Within LDA (VWN), cubic perovskite MoBaO3 (-0.5% [001] uniaxial strain) is found to have an electronic density of states near the Fermi level (within about 0.2 eV) of 0.378 states/eV per atom. Within LAK, RhAsTe in Pmn21 is found to have an electronic density of states near the Fermi level (within about 0.2 eV) of 0.077 states/eV per atom.